Calculated properties

Compound  Space group  System  Functional  Remark  Result
alpha-aluminium oxide  No. 167  Rh interstitial (Rh_i), net charge +2, spin state S = 1/2, defect symmetry ~Ci  r2SCAN on HSE06 geometries  -  N↑ − N↓ summed over all Al atoms -0.01 electrons; N↑ − N↓ summed over all O atoms 0.30 electrons; N↑ − N↓ summed over all Rh atoms 0.70 electrons
2H-aluminum nitride  -  pair made of a Zn substitutional on Al and the H interstitial (Zn_Al–H_i), Q = -1, S = 1/2, point group ~Cs  HSE06  this charge is never the stable one  N↑ − N↓ summed over all Al atoms 0.08 electrons; N↑ − N↓ summed over all H atoms 0.54 electrons; N↑ − N↓ summed over all N atoms 0.38 electrons; N↑ − N↓ summed over all Zn atoms 0.00 electrons